Computed values

Ta3VSe10 (Cm), -1% biaxial strain in the (001) plane by DFT (PBEsol) => near-Fermi-level density of states (DOS, window half-width ≈ 0.4 eV) 0.533 states/eV per atom, E_strain 1.297 meV per atom, mean biaxial stress (tension positive) -0.651 GPa